{"compound": "IrCoNiSi6", "space_group": "I4mm", "system": "+1.5% biaxial strain parallel to (001)", "method": "PET-MAD-S 1.6 (machine-learned potential)", "volume [Å³/atom]": 13.7}